Calculated properties

We ran DFT (PBEsol) on TlCuHfSe3 (thallium copper hafnium selenide) in Cmcm, #63 and found that its E_form is -0.84 eV/atom.
We ran BEEF-vdW on Ta2AsP in Imm2 and found that its E_form is -0.68 eV/atom.
When TiSnS3Se in Pm is calculated with rVV10, the E_form is -0.83 eV/atom.
When ScGaIn2S6 in Pm is calculated with r2SCAN meta-GGA, the E_form is -1.10 eV/atom.
When Hf3NbC2Si2 in P3m1, #156 is calculated with DFT (PBEsol), the E_form is -0.80 eV/atom.
We ran DFT (PBEsol) on V3TiC2Ge2 in P3m1, #156 and found that its E_form is -0.66 eV/atom.
We ran r2SCAN meta-GGA on Ir2PdPtO8 (iridium palladium platinum oxide) in Immm, #71 and found that its E_form is -0.72 eV/atom.
We ran DFT-LDA on CaCu2Se2 (calcium copper selenide) in P-3m1, #164 and found that its E_form is -0.87 eV/atom.
When Sc2PAs in R-3m, #166 is calculated with optB88-vdW, the E_form is -1.56 eV/atom.
We ran HSE06 hybrid DFT on TiMoSi (titanium molybdenum silicide) in Ima2, #46 and found that its E_form is -0.59 eV/atom.
When the Fe-Co-Pt compound Fe2Co3Pt in P4mm, #99 is calculated with GAM, the E_form is -0.05 eV/atom.
When Cs3Sc2AlSb3H3 in R3, #146 is calculated with DFT (PBEsol), the E_form is -0.42 eV/atom.
When the Ti-Pt-Au compound Ti2PtAu in P4/mmm, #123 is calculated with optB86b-vdW, the E_form is -0.63 eV/atom.
When Nb6IrRh in Pm-3 is calculated with r2SCAN meta-GGA, the E_form is -0.41 eV/atom.
We ran mBEEF on HfMoN2 (hafnium molybdenum nitride) in Pmma, #51 (remark: doubtful: it includes the strain energy of another functional's geometry) and found that its E_form is -1.04 eV/atom.
We ran r2SCAN meta-GGA on the Ti-Ir-Zn compound TiIr2Zn in P4/mmm, #123 and found that its E_form is -0.73 eV/atom.